Computed values

Within PBEsol ΔSCF on r2SCAN+rVV10 geometries, a surface Zn atom (bonded to 3 O, and to C of the adsorbate; 1.0 Å below the adsorbate-free surface's top heavy atom) beside reacted ZnEt2 (split into C2H5Zn (on O) and C2H5 (on Zn)) on hydroxyl-terminated wurtzite ZnO(0001) with bridging OH at a surface density of 5.6 nm⁻² (coverage 0.92 per nm²) (remark: its lab check passed, but had no case like this; the slab has an unscreened polarization field; the slab's own field lowers the top's lines by roughly 0.2 eV against the substrate's; other products may be lower) is found to have a core-level Zn 2p3/2 binding-energy shift (relative to the substrate's own line) of -0.06 eV.